Calculated properties

When a N substitutional on S (4-fold site) in BiSbOS2 (#67) (site fraction 1/12) is calculated with LDA (remark: doubtful: it includes the strain energy of another functional's geometry), the substitution energy E_sub is 2.90 eV.

When Pd substituting for Co in CoSi4 (I4/mmm) (1 in 5) is calculated with HSE06, the substitution energy E_sub is 0.85 eV.

We ran r2SCAN+SOC on a Pt substitutional on Pd (11-fold site) in BaPd4B (#62) (site fraction 1/16) (remark: doubtful: it includes the strain energy of another functional's geometry) and found that its substitution energy E_sub is -0.18 eV.

We ran r2SCAN+SOC on a N substitutional on S (site 1 of 3) in Pb5CdS3Se3 (#25) (site fraction 1/6) (remark: doubtful: it includes the strain energy of another functional's geometry) and found that its substitution energy E_sub is 3.62 eV.

We ran PBEsol on a Co substitutional on Ir in Mg6IrBi2 (#157) (site fraction 1/6) and found that its substitution energy E_sub is 1.36 eV.

When a vanadium substitutional on Zn in ZnGa2O4 spinel (site fraction 1/4) is calculated with r2SCAN (remark: doubtful: the run may have ended in a false, metastable or unconverged electronic or spin state), the substitution energy E_sub is 0.51 eV.

We ran r2SCAN+SOC on Sb substituting for Ge (site 2 of 3) in Sn3Ge5 (Fmm2) (1 in 20) (remark: doubtful: it includes the strain energy of another functional's geometry) and found that its substitution energy E_sub is 0.37 eV.

When an Y substitutional on Pd in L12 PdCu3 (#221) (site fraction 1/8) is calculated with r2SCAN+SOC, the substitution energy E_sub is 0.84 eV.

We ran MACE-MPA-0 (machine-learned potential) on W substituting for Ti in TiMn3Ir2Al2 (P-4m2) (1 in 4) and found that its substitution energy E_sub is 1.33 eV.

When an Y substitutional on Hf in HfS3 (#11) (site fraction 1/8) is calculated with HSE06+D3(BJ) (remark: doubtful: it includes the strain energy of another functional's geometry), the substitution energy E_sub is 0.71 eV.

When an In substitutional on Mg in MgZnGaAl2 (#107) (site fraction 1/5) is calculated with PET-MAD-S 1.6 (machine-learned potential), the substitution energy E_sub is 0.48 eV.

We ran MACE-MPA-0 (machine-learned potential) on a Zn substitutional on Cu in La2AuCu2 (#127) (site fraction 1/12) and found that its substitution energy E_sub is -0.01 eV.

We ran MACE-MPA-0 (machine-learned potential) on an In substitutional on Sb (site 2 of 3) in GeSb3Se6 (#1) (site fraction 1/9) (remark: doubtful: it includes the strain energy of another functional's geometry) and found that its substitution energy E_sub is -0.25 eV.

We ran HSE06 on a Re substitutional on Cu in CuBC4N4 (#215) (site fraction 1/4) (remark: doubtful: it includes the strain energy of another functional's geometry) and found that its substitution energy E_sub is 4.33 eV.

When a P substitutional on Si (site 8 of 10) in SnGeSi10 (#25) (site fraction 1/20) is calculated with rSCAN (remark: doubtful: it includes the strain energy of another functional's geometry), the substitution energy E_sub is 0.17 eV.

We ran r2SCAN on a Co substitutional on Bi in rhombohedral Bi2Se3 (site fraction 1/14) (remark: doubtful: it includes the strain energy of another functional's geometry) and found that its substitution energy E_sub is 1.52 eV.